Calculations on Si: silicon with 2 Si removed, in charge state −1, structure 05fbbe with PBEsol yield an energy difference ΔE with respect to the starting configuration of -0.97 eV.
Calculations on SiC: 4H-SiC with 2 C and 3 O added, in charge state −1, structure da185c with PBEsol yield an energy difference ΔE with respect to the starting configuration of -3.40 eV.
With PBEsol, we obtain for HfO2: the (−111) surface of monoclinic HfO2 with 1 O and 4 H added, structure 75f296 an energy difference ΔE with respect to the starting configuration of -1.96 eV.
With PBEsol, we obtain for GaN: GaN with 1 O added, and 1 Ga and 1 N removed, in charge state −1, structure 6738b8 an energy difference ΔE with respect to the starting configuration of -1.10 eV.
Calculations on AlN: AlN with 1 C and 2 O added, and 2 N removed, in charge state −2, structure fee380 with PBEsol yield an energy difference ΔE with respect to the starting configuration of -0.43 eV.